r2SCAN predicts that NiAsSe (P213, No. 198) has a resistivity rise at 300 K of 0.37 % per K, a resistivity at 77 K of 3.1 μΩ cm, a resistivity of 8nm wire along best of three axes at 300 K of 49 μΩ cm, a current weighted mean free path at 300 K of 8.1 nm, a Drude lifetime at 300 K of 17 fs and an electronic thermal conductivity by Wiedemann Franz at 300 K of 32 W/(m K).
r2SCAN predicts that LiSr3SbO6 (R-3c, No. 167) has a highest polar longitudinal frequency of 678 cm-1.
r2SCAN gives LaAl (Cmcm) a phonon-limited resistivity at 300 K of 47.0 μΩ cm.
r2SCAN gives BaZn2(AsO4)2 (R-3, No. 148) a rms displacement along one axis at 298 K (Ba) of 0.109 Å, a rms displacement along one axis at 298 K (Zn) of 0.089 Å, a rms displacement along one axis at 298 K (As) of 0.074 Å and a rms displacement along one axis at 298 K (O) of 0.097 Å.
r2SCAN+rVV10 gives potassium trichlorocuprate(I) (Pnma, No. 62) a rms displacement at 298 K (K, a) of 0.144 Å, a rms displacement at 298 K (K, b) of 0.144 Å, a rms displacement at 298 K (K, c) of 0.144 Å, a rms displacement at 298 K (Cu, a) of 0.156 Å, a rms displacement at 298 K (Cu, b) of 0.166 Å and a rms displacement at 298 K (Cu, c) of 0.159 Å.
r2SCAN predicts that RhPS (Pca21, No. 29) has a highest polar longitudinal frequency of 483 cm-1.
r2SCAN predicts that Sc3InS6 (R3, No. 146) has a nearest neighbours (Sc–S) of 2.55 Å and a nearest neighbours (In–S) of 2.56 Å.
r2SCAN gives Hf2Ni (I4/mcm, No. 140) a rms displacement along one axis at 0 K (Hf) of 0.033 Å and a rms displacement along one axis at 0 K (Ni) of 0.043 Å.
r2SCAN predicts that β-dialuminium titanium pentaoxide has an electronic permittivity of 3.85, an ionic permittivity of 10.5, a refractive index of 1.96, a birefringence of 0.099, a reflectance below the gap of 0.105 and an electronic polarisability of 9.44 Å³ per formula unit. When it is measured, the refractive index is 2.025 (at 589 nm, least principal value).
HSE06 + spin-orbit coupling predicts that positive charge carriers (holes) in BaSi(AsO4)2 (C2/m, No. 12) has a Seebeck coefficient at 300 K (doping 1e+18 per cm³) of 700 μV/K, a Seebeck coefficient at 300 K (doping 1e+19 per cm³) of 502 μV/K, a Seebeck coefficient at 300 K (doping 1e+20 per cm³) of 304 μV/K and a Seebeck coefficient at 300 K (doping 1e+21 per cm³) of 118 μV/K.
r2SCAN gives MgCdZn2O4 (I-42m, No. 121) a highest polar longitudinal frequency of 610 cm-1.
r2SCAN+rVV10 predicts that CsHoZnTe3 (Cmcm, No. 63) has a mean on site force constant (Cs) of 26 N/m, a mean on site force constant (Ho) of 98 N/m, a mean on site force constant (Zn) of 74 N/m and a mean on site force constant (Te) of 88 N/m.